## Si: silicon with 3 O and 1 Si added, structure a5b53e
PBEsol results
energy from the start: -0.54 eV

## GaN: the GaN(10−10) surface with 1 B and 2 O added, and 1 N removed, structure 28b836
PBEsol results
energy from the start: -5.64 eV

## TiN: the TiN(001) surface with 2 O and 1 H added, and 1 N removed, structure 535a40
PBEsol results
energy from the start: 0.16 eV

## WSe2: monolayer WSe2 with 1 Au, 1 F and 2 W added, and 3 Se removed, structure 010aa9
PBEsol results
energy from the start: -4.85 eV